Calculations on the Si(Ga)-V(O) complex in monoclinic InGaZnO4 (P2/m, no. 10) (with its cations ordered, on the O site with 2 Ga + 2 Zn neighbours at a mean 1.99 Å, net spin 1 μB at charge +2 and 0 μB at charge +1, in a metastable form at charge +2) with HISS + one-dimensional multiphonon theory with HSE06 coupling (remark: one charge is never the lowest (negative U); the pair isn't bound at some charges; near or past the s-wave limit, so it only shows fast capture; such values missed their lab check badly, and real capture can be far faster) yield a direct multiphonon electron capture cross-section at 300 K, charge state +2 of 3.1e-12 cm².